According to BEEF-vdW, HfPt6Y (No. 38) has a mean density of states in a window of roughly ±0.4 eV centred on E_F of 0.484 states/eV per atom.

According to DFT-r2SCAN, Hf4TlGaN2 (P-6m2) has a cell volume per atom of 16 Å^3/atom.

At the DFT-HSE06 level, O3ScY (No. 148) shows a theoretical E_g (direct) of 6.168 eV.

According to MACE-MPA-0 (machine-learned potential), NSc6 (No. 162) has a polycrystalline shear modulus in the Voigt-Reuss-Hill approximation of 31.57 GPa, a VRH-averaged elastic modulus E of 80.27 GPa, a second-order elastic constant C11 of 114.4 GPa, a second-order elastic constant C12 of 39.05 GPa, a second-order elastic constant C13 of 24.60 GPa and a second-order elastic constant C33 of 121.6 GPa.

At the r2SCAN-L level, KNp2S6 (No. 71) shows a net magnetic moment μ of 0.8 μB/atom.

According to DFT-r2SCAN, Au2MnS3SiTe (No. 8) has a net magnetic moment μ of 0.6 μB/atom.

According to DFT (LDA), CaZn2S3 (C2/m) (remark: doubtful: it includes the strain energy of another functional's geometry) has a formation energy per atom of -1.2 eV atom⁻¹.

At the rev-vdW-DF2 level, Pb3Te4 (No. 166) shows a mean density of states in a window of roughly ±0.2 eV centred on E_F of 0.700 states/eV per atom.

According to HSE06+BSE, Al2BaBi2O7 (No. 155) has a binding energy of the lowest Q = 0 exciton of 0.756 eV, a first bright exciton energy E_X of 3.914 eV and a refractive index at 589 nm including excitonic effects of 2.023.

At the DFT-r2SCAN level, LiNbO3-type lithium metatantalate (remark: doubtful) shows a harmonic average of the effective mass of holes over crystal directions of 1.838 m_e.

At the DFT-HSE06 level, Br5ClGeTl2 (No. 107) shows a density of 5.403 g/cm^3, an average nearest-neighbor distance ⟨d_NN⟩ of 2.694 Å, a cell parameter a of 7.413 Å, a unit-cell edge length c of 10.25 Å and a mean bond length between the Tl site and its 12 nearest neighbours of 3.682 Å.

At the PET-OMat-S (machine-learned potential) level, CuGeMn2O6 (No. 146) shows a second-order elastic constant C44 of 21.12 GPa, a Voigt-Reuss-Hill Poisson ratio ν_VRH of 0.394, an aggregate compressional wave velocity V_P of 6.007 km s⁻¹, a transverse acoustic velocity v_T in polycrystalline form of 2.516 km s⁻¹ and a Debye temperature (elastic) of 387.3 K.

At the DFT-PBEsol level, CrIr5 (No. 189) shows a cell volume per atom of 14 Å^3/atom.

According to PBEsol+DMFT, AgCrLiO4 (No. 82) (uniaxial [001] strain of +1.2%) has a maximum long-time d-shell magnetic moment in the paramagnetic phase of 0.000 Bohr magnetons and a maximum short-time (τ = 0) d-shell moment of 1.688 Bohr magnetons.

At the DFT-PBEsol level, CsO4Rb2Rh (No. 119) shows a mean density of states in a window of roughly ±0.2 eV centred on E_F of 0.502 states/eV per atom, a DOS spin polarization near E_F of 99.30 % and a highest spin moment of any atom of 0.900 Bohr magnetons.

According to DFT (LDA), carbon dioxide (No. 62) (under an applied pressure of 3 GPa) has a minimum optical phonon frequency ω_min at the Γ point (imaginary modes negative) of 88.21 cm⁻¹.